Simulation summary

## Ag4Cu3 (space group C2/m), (110) surface, 10.9 Å film
DFT-HSE06 results
calculated VBM–CBM gap: 0.00 eV

## tetragonal Ti4Nb4Zn (space group I4/mmm)
PET-MAD-S 1.6 (machine-learned potential) results
frequency of the lowest Γ-point optical mode (negative values denote imaginary frequencies): 71.50 cm⁻¹

## tetragonal Sr4AuGa (space group P4/mmm), (110) surface, 10.9 Å film
WC results
average DOS within approximately ±0.2 eV of the Fermi level: 0.841 states/eV per atom

## tetragonal Sc3Se (space group I-4), (110) surface, 7.8 Å film
optB88-vdW results
remark: doubtful: the result may have an error that comes from the set-up or the analysis
workfunction: 2.59 eV